Computed values

Task: estimate the HSE06+SOC result for electron carriers in TeS2 (space group C2, no. 5).
Answer: Seebeck coefficient at 900 K and a carrier concentration of 1e+18 cm⁻³ -698 μV/K, Seebeck coefficient at 900 K and a carrier concentration of 1e+19 cm⁻³ -500 μV/K, Seebeck coefficient at 900 K and a carrier concentration of 1e+20 cm⁻³ -308 μV/K and Seebeck coefficient at 900 K and a carrier concentration of 1e+21 cm⁻³ -144 μV/K

Task: estimate the r2SCAN result for Sr2ZnCoO2Se2 (space group P3m1, no. 156) (T = 300 K).
Answer: third- to second-order force ratio F3/F2 in percent at classical thermal displacements 21, Γ_4ph as a percentage of Γ_total for heat-carrying phonons 10 and percent of lattice heat conduction due to interband phonon tunneling 1